Calculated properties

| compound | system | functional | remark | proposed-path barrier height above the adsorbed initial state [eV] |
|---|---|---|---|---|
| surface reaction Zn(C2H5)2(ads) → Zn(C2H5)(ads) + C2H5(ads) on Ru(0001) at an initial C2H5 coverage of 4.9 nm⁻² | lateral cell area: 1.02 nm² | optB88-vdW//rev-vdW-DF2 | the same calculation in rev-vdW-DF2 missed its lab check on clean surfaces' barriers; an adsorbed state may be short-lived; the layer has a lower arrangement that the search missed; the search may have missed a lower arrangement of the layer; no saddle, as the path falls straight to the products | 0.11 |
| reaction Al(Me-amd)I2* → Al(Me-amd)I* + I* on Al-terminated NiAl(100) | Me-amd: N,N'-dimethylacetamidinate | rev-vdW-DF2 | this method missed its lab check; a bond is so stretched that an adsorbate may be little more than its pieces; close to its periodic image, so may depend on the cell's size; no saddle was found on the path | 0.19 |